First-principles data

formula & space group & case & theory & remark & result \\
\hline
LiPtIn2 & Fm-3m & r2SCAN structure & PBEsol + Boltzmann transport with a constant relaxation time & the same calculation in r2SCAN missed its lab check on Hall coefficients for a constant mean free path & low-field Hall coefficient R0 at T = 295 K 1.81 ×10⁻¹⁰ m³/C \\
Hg3Sr & P63/mmc & r2SCAN structure & r2SCAN+SOC + Boltzmann transport with a constant relaxation time & the same calculation in r2SCAN missed its lab check on Hall coefficients for a constant mean free path; a component's sign depends on the scattering that is assumed & 295 K ordinary Hall coeff. (low field, B along a, − for electrons, + for holes) -3.46 ×10⁻¹⁰ m³/C; ordinary weak-field Hall coefficient at 295 K with the field along the c axis (negative for electron-like carriers) -0.599 ×10⁻¹⁰ m³/C; ordinary Hall coefficient R0 in the weak-field limit at 295 K, averaged over directions (negative for electron-like carriers) -2.51 ×10⁻¹⁰ m³/C \\
Mo3Te3Tl & P63/m & r2SCAN structure & r2SCAN+SOC + Boltzmann transport with a constant relaxation time & the same calculation in r2SCAN missed its lab check on Hall coefficients for a constant mean free path; without dispersion, so weakly bound layers or chains may lie too far apart; its Fermi surface is small, so slight doping could change this greatly; a component's sign depends on the scattering that is assumed; so anisotropic that a polycrystal's value can lie far from the mean; numerically unsure, as it hardly conducts in one direction & 295 K ordinary Hall coeff. (low field, B along a, − for electrons, + for holes) -46.2 ×10⁻¹⁰ m³/C; ordinary weak-field Hall coefficient at 295 K with the field along the c axis (negative for electron-like carriers) -1130 ×10⁻¹⁰ m³/C; ordinary Hall coefficient R0 in the weak-field limit at 295 K, averaged over directions (negative for electron-like carriers) -408 ×10⁻¹⁰ m³/C \\
Au3Hf & Pmmn & r2SCAN structure, axes a < c < b & r2SCAN+SOC + Boltzmann transport with a constant mean free path & the same calculation in r2SCAN missed its lab check; a component's sign depends on the scattering that is assumed; so anisotropic that a polycrystal's value can lie far from the mean & 295 K ordinary Hall coeff. (low field, B along a, − for electrons, + for holes) -1.73 ×10⁻¹⁰ m³/C; ordinary Hall coefficient for B ∥ b and ωcτ ≪ 1 at 295 K (RH < 0 for electrons) 0.242 ×10⁻¹⁰ m³/C; ordinary weak-field Hall coefficient at 295 K with the field along the c axis (negative for electron-like carriers) 0.384 ×10⁻¹⁰ m³/C; ordinary Hall coefficient R0 in the weak-field limit at 295 K, averaged over directions (negative for electron-like carriers) -0.368 ×10⁻¹⁰ m³/C \\
Ga2LiRu & Fm-3m & r2SCAN structure & r2SCAN+SOC + Boltzmann transport with a constant relaxation time & the same calculation in r2SCAN missed its lab check on Hall coefficients for a constant mean free path; the mean Hall coefficient's sign depends on the scattering that is assumed & low-field Hall coefficient R0 at T = 295 K 0.525 ×10⁻¹⁰ m³/C \\
Cu4Ge4Y3 & Immm & r2SCAN structure, axes a < b < c & LAK + Boltzmann transport with a constant mean free path & the same calculation in r2SCAN missed its lab check; so anisotropic that a polycrystal's value can lie far from the mean & 295 K ordinary Hall coeff. (low field, B along a, − for electrons, + for holes) 5.22 ×10⁻¹⁰ m³/C; ordinary Hall coefficient for B ∥ b and ωcτ ≪ 1 at 295 K (RH < 0 for electrons) 7.58 ×10⁻¹⁰ m³/C; ordinary weak-field Hall coefficient at 295 K with the field along the c axis (negative for electron-like carriers) 12.2 ×10⁻¹⁰ m³/C; ordinary Hall coefficient R0 in the weak-field limit at 295 K, averaged over directions (negative for electron-like carriers) 8.33 ×10⁻¹⁰ m³/C \\
Ge3Ir2Lu3 & Cmcm & r2SCAN structure, axes a < b < c & LAK + Boltzmann transport with a constant relaxation time & the same calculation in r2SCAN missed its lab check on Hall coefficients for a constant mean free path; the mean Hall coefficient's sign depends on the scattering that is assumed; so anisotropic that a polycrystal's value can lie far from the mean & 295 K ordinary Hall coeff. (low field, B along a, − for electrons, + for holes) -3.51 ×10⁻¹⁰ m³/C; ordinary Hall coefficient for B ∥ b and ωcτ ≪ 1 at 295 K (RH < 0 for electrons) 3.24 ×10⁻¹⁰ m³/C; ordinary weak-field Hall coefficient at 295 K with the field along the c axis (negative for electron-like carriers) 6.78 ×10⁻¹⁰ m³/C; ordinary Hall coefficient R0 in the weak-field limit at 295 K, averaged over directions (negative for electron-like carriers) 2.17 ×10⁻¹⁰ m³/C \\
orthorhombic BaNi2P4 & - & r2SCAN structure, axes a < b < c & HSE06 + Boltzmann transport with a constant relaxation time & the same calculation in r2SCAN missed its lab check on Hall coefficients for a constant mean free path & 295 K ordinary Hall coeff. (low field, B along a, − for electrons, + for holes) 2.82 ×10⁻¹⁰ m³/C; ordinary Hall coefficient for B ∥ b and ωcτ ≪ 1 at 295 K (RH < 0 for electrons) 5.92 ×10⁻¹⁰ m³/C; ordinary weak-field Hall coefficient at 295 K with the field along the c axis (negative for electron-like carriers) 1.25 ×10⁻¹⁰ m³/C; ordinary Hall coefficient R0 in the weak-field limit at 295 K, averaged over directions (negative for electron-like carriers) 3.33 ×10⁻¹⁰ m³/C \\
PbRh & P6/mmm & r2SCAN structure & r2SCAN+SOC + Boltzmann transport with a constant relaxation time & the same calculation in r2SCAN missed its lab check on Hall coefficients for a constant mean free path; so anisotropic that a polycrystal's value can lie far from the mean & 295 K ordinary Hall coeff. (low field, B along a, − for electrons, + for holes) 2.93 ×10⁻¹⁰ m³/C; ordinary weak-field Hall coefficient at 295 K with the field along the c axis (negative for electron-like carriers) -14.4 ×10⁻¹⁰ m³/C; ordinary Hall coefficient R0 in the weak-field limit at 295 K, averaged over directions (negative for electron-like carriers) -2.86 ×10⁻¹⁰ m³/C \\
CuPt7 & Fm-3m & r2SCAN structure & HSE06 + Boltzmann transport with a constant mean free path & the same calculation in r2SCAN missed its lab check; the mean Hall coefficient's sign depends on the scattering that is assumed & low-field Hall coefficient R0 at T = 295 K 0.029 ×10⁻¹⁰ m³/C \\
BaCuSb & P63/mmc & r2SCAN structure & r2SCAN+SOC + Boltzmann transport with a constant mean free path & the same calculation in r2SCAN missed its lab check; without dispersion, so weakly bound layers or chains may lie too far apart; its Fermi surface is small, so slight doping could change this greatly; it has a gap, or nearly one, in some functional, so may be no metal; the mean Hall coefficient's sign depends on the scattering that is assumed; so anisotropic that a polycrystal's value can lie far from the mean & 295 K ordinary Hall coeff. (low field, B along a, − for electrons, + for holes) -211 ×10⁻¹⁰ m³/C; ordinary weak-field Hall coefficient at 295 K with the field along the c axis (negative for electron-like carriers) 58.8 ×10⁻¹⁰ m³/C; ordinary Hall coefficient R0 in the weak-field limit at 295 K, averaged over directions (negative for electron-like carriers) -121 ×10⁻¹⁰ m³/C \\
LaZnSn & P63/mmc & r2SCAN structure & HSE06 + Boltzmann transport with a constant mean free path & the same calculation in r2SCAN missed its lab check; the mean Hall coefficient's sign depends on the scattering that is assumed & 295 K ordinary Hall coeff. (low field, B along a, − for electrons, + for holes) -23.8 ×10⁻¹⁰ m³/C; ordinary weak-field Hall coefficient at 295 K with the field along the c axis (negative for electron-like carriers) -4.47 ×10⁻¹⁰ m³/C; ordinary Hall coefficient R0 in the weak-field limit at 295 K, averaged over directions (negative for electron-like carriers) -17.4 ×10⁻¹⁰ m³/C \\
Y11Ni4In9 & Cmmm & r2SCAN structure, axes c < a < b & PBEsol + Boltzmann transport with a constant relaxation time & the same calculation in r2SCAN missed its lab check on Hall coefficients for a constant mean free path; the mean Hall coefficient's sign depends on the scattering that is assumed; so anisotropic that a polycrystal's value can lie far from the mean & 295 K ordinary Hall coeff. (low field, B along a, − for electrons, + for holes) -3.39 ×10⁻¹⁰ m³/C; ordinary Hall coefficient for B ∥ b and ωcτ ≪ 1 at 295 K (RH < 0 for electrons) -3.04 ×10⁻¹⁰ m³/C; ordinary weak-field Hall coefficient at 295 K with the field along the c axis (negative for electron-like carriers) 4.21 ×10⁻¹⁰ m³/C; ordinary Hall coefficient R0 in the weak-field limit at 295 K, averaged over directions (negative for electron-like carriers) -0.738 ×10⁻¹⁰ m³/C \\
Au4Zr & Pnma & r2SCAN structure, axes b < a < c & LAK + Boltzmann transport with a constant relaxation time & the same calculation in r2SCAN missed its lab check on Hall coefficients for a constant mean free path & 295 K ordinary Hall coeff. (low field, B along a, − for electrons, + for holes) -7.57 ×10⁻¹⁰ m³/C; ordinary Hall coefficient for B ∥ b and ωcτ ≪ 1 at 295 K (RH < 0 for electrons) -6.02 ×10⁻¹⁰ m³/C; ordinary weak-field Hall coefficient at 295 K with the field along the c axis (negative for electron-like carriers) -4.59 ×10⁻¹⁰ m³/C; ordinary Hall coefficient R0 in the weak-field limit at 295 K, averaged over directions (negative for electron-like carriers) -6.06 ×10⁻¹⁰ m³/C \\
AsPdSe & P213 & r2SCAN structure & r2SCAN+SOC + Boltzmann transport with a constant relaxation time & the same calculation in r2SCAN missed its lab check on Hall coefficients for a constant mean free path; the mean Hall coefficient's sign depends on the scattering that is assumed & low-field Hall coefficient R0 at T = 295 K -3.04 ×10⁻¹⁰ m³/C \\
Ni2SbTe2 & P63/mmc & r2SCAN structure & PBEsol + Boltzmann transport with a constant mean free path & the same calculation in r2SCAN missed its lab check; without dispersion, so weakly bound layers or chains may lie too far apart; a component's sign depends on the scattering that is assumed; so anisotropic that a polycrystal's value can lie far from the mean & 295 K ordinary Hall coeff. (low field, B along a, − for electrons, + for holes) -1.95 ×10⁻¹⁰ m³/C; ordinary weak-field Hall coefficient at 295 K with the field along the c axis (negative for electron-like carriers) 3.96 ×10⁻¹⁰ m³/C; ordinary Hall coefficient R0 in the weak-field limit at 295 K, averaged over directions (negative for electron-like carriers) 0.019 ×10⁻¹⁰ m³/C \\